[DFT-PBEsol] Pb4Sn2SeSTe4 in Cm (remark: doubtful: the cell and its end members may not have kept one structure): energy of mixing from Pb2SnSeTe2 and Pb2SnSTe2 in the Cm structure = 0.096 meV/atom